First-principles data

4H-SiC (P63mc) with Te on 6.25% of the C sites (3.0×10²¹ cm⁻³), periodic array of neutral dopants, site beside 4 Si (hexagonal), at the undoped r2SCAN lattice, site symmetry 3m, no spin-orbit coupling
functional: r2SCAN
remark: not checked against measurements; another form is close in energy, and other methods may prefer it; the conduction band edge is ill-defined
shift on doping of the fourth-lowest level into which the conduction band edge splits: 0.267 eV
spectral weight of the fourth-lowest level into which the conduction band edge splits: 26 %

4H-SiC (space group P6₃mc) in which Ga replaces 6.25% of the Si atoms (3.0×10²¹ cm⁻³), periodic array of neutral dopants, site beside 4 C (hexagonal), at the undoped r2SCAN lattice, site symmetry 3m, no spin-orbit coupling
functional: HSE06 on r2SCAN geometries
remark: not checked against measurements; another form is close in energy, and other methods may prefer it; its carriers are neither clearly free nor bound
shift on doping of the fourth-lowest level into which the conduction band edge splits (minority spin): 0.442 eV
spectral weight of the fourth-lowest level into which the conduction band edge splits (minority spin): 8 %